First-principles data

[TASK on r2SCAN geometries] SiGe:P (F-43m, N_P = 7.3×10²⁰ cm⁻³, 3.12% of Ge sites), chemically ordered alloy, periodic neutral impurities, r2SCAN lattice of the undoped host, spin-orbit coupling neglected (remark: not checked against measurements): ratio of free-electron concentration to dopant concentration = 1
[LAK on r2SCAN geometries] InGaZnO4:Zr (R3m, 25% substitution on the Ga site, [Zr] = 3.1×10²¹ cm⁻³), crystalline, Ga and Zn in distinct layers, ordered neutral dopants, lattice constants fixed at pristine r2SCAN values, SOC neglected (remark: not checked against measurements): ratio of free-electron concentration to dopant concentration = 1
[HSE06 on r2SCAN geometries] SiGe:P (F-43m, N_P = 7.3×10²⁰ cm⁻³, 3.12% of Si sites), chemically ordered alloy, periodic neutral impurities, r2SCAN lattice of the undoped host, spin-orbit coupling neglected (remark: not checked against measurements): ratio of free-electron concentration to dopant concentration = 1, calculated forbidden energy gap of the dopant-free host = 1.091 eV
[LAK on r2SCAN geometries] InGaZnO4:Sn (R3m, 11.1% substitution on the In site, [Sn] = 1.4×10²¹ cm⁻³), crystalline, Ga and Zn in distinct layers, ordered neutral dopants, lattice constants fixed at pristine r2SCAN values, SOC neglected (remark: not checked against measurements): ratio of free-electron concentration to dopant concentration = 1
[LAK on r2SCAN geometries] InP:Sn (F-43m, N_Sn = 3.1×10²⁰ cm⁻³, 1.56% of In sites), periodic doping, neutral charge state, lattice vectors held at pristine r2SCAN+rVV10 values, SOC off (remark: not checked against measurements; one dopant per cell can't show mixed charge states): ratio of free-electron concentration to dopant concentration = 1
[HSE06 on r2SCAN geometries] InGaZnO4:Sn (R3m, 25% substitution on the In site, [Sn] = 3.1×10²¹ cm⁻³), crystalline, Ga and Zn in distinct layers, ordered neutral dopants, lattice constants fixed at pristine r2SCAN values, SOC neglected (remark: not checked against measurements): ratio of free-electron concentration to dopant concentration = 1, calculated forbidden energy gap of the dopant-free host = 2.996 eV
[r2SCAN] InGaZnO4 (R3m) with Ge on 25% of the Zn sites (3.1×10²¹ cm⁻³), crystal with Ga and Zn in separate layers, periodic array of neutral dopants, at the undoped r2SCAN lattice, no spin-orbit coupling (remark: not checked against measurements): ratio of free-electron concentration to dopant concentration = 2
[r2SCAN] 3C-SiC:P (F-43m, 1.56% of Si sites, [P] = 7.6×10²⁰ cm⁻³), periodic charge-neutral doping, pristine r2SCAN lattice constants, SOC not included (remark: not checked against measurements): ratio of free-electron concentration to dopant concentration = 1
[HSE06 on r2SCAN geometries] tungsten-doped In2O3 (Ia-3) with [W_In] = 1.9×10²¹ cm⁻³ (6.25% of that sublattice), ordered array of neutral impurities, 6 nearest-neighbor O, pure host's r2SCAN lattice, local symmetry 2, spin-orbit coupling neglected (remark: not checked against measurements; another form is close in energy, and other methods may prefer it; one dopant per cell can't show mixed charge states): ratio of free-electron concentration to dopant concentration = 1
[LAK on r2SCAN geometries] hexagonal ZnO (P63mc) with Mo substituting for 6.25% of the Zn atoms (2.6×10²¹ cm⁻³), periodic charge-neutral doping, pristine r2SCAN lattice constants, SOC not included (remark: not checked against measurements; one dopant per cell can't show mixed charge states): ratio of free-electron concentration to dopant concentration = 1
[TASK on r2SCAN geometries] GaAs:Ge (F-43m, N_Ge = 3.4×10²⁰ cm⁻³, 1.56% of Ga sites), periodic charge-neutral doping, pristine r2SCAN lattice constants, SOC not included (remark: not checked against measurements): ratio of free-electron concentration to dopant concentration = 1
[TASK on r2SCAN geometries] 1.5×10²¹ cm⁻³ Te-doped Si3Ge (P-4m2 host, Ge-site dopant fraction 12.5%), chemically ordered alloy, periodic neutral impurities, r2SCAN lattice of the undoped host, spin-orbit coupling neglected (remark: not checked against measurements): ratio of free-electron concentration to dopant concentration = 2
[LAK on r2SCAN geometries] InAs:S (F-43m, N_S = 6.6×10²⁰ cm⁻³, 3.7% of As sites), periodic doping, neutral charge state, lattice vectors held at pristine r2SCAN+rVV10 values, SOC off (remark: not checked against measurements): ratio of free-electron concentration to dopant concentration = 1
[r2SCAN] ZnO (P63mc) with Sb on 6.25% of the Zn sites (2.6×10²¹ cm⁻³), periodic array of neutral dopants, at the undoped r2SCAN lattice, site symmetry 1, no spin-orbit coupling (remark: not checked against measurements; another form is close in energy, and other methods may prefer it; one dopant per cell can't show mixed charge states): ratio of free-electron concentration to dopant concentration = 1
[HSE06 on r2SCAN geometries] Ge (Fd-3m) with Te on 1.85% of the Ge sites (8.1×10²⁰ cm⁻³), periodic array of neutral dopants, at the undoped r2SCAN lattice, no spin-orbit coupling, conduction band edge taken at L (remark: not checked against measurements): ratio of free-electron concentration to dopant concentration = 2
[HSE06 on r2SCAN geometries] hexagonal GaN (P63mc) with Te substituting for 2.78% of the N atoms (1.2×10²¹ cm⁻³), periodic charge-neutral doping, pristine r2SCAN lattice constants, SOC not included (remark: not checked against measurements): ratio of free-electron concentration to dopant concentration = 1, calculated forbidden energy gap of the dopant-free host = 3.199 eV